Computed values

compound & space group & functional & remark & ΔE$_{mix}$ vs. R$\bar{3}$ Y$_3$ScO$_6$ and R$\bar{3}$ Bi$_3$ScO$_6$ [meV atom⁻¹] \\
\hline
YBi$_2$ScO$_6$ & P1 & HSE06 & doubtful: it includes the strain energy of another functional's geometry & 17.07 \\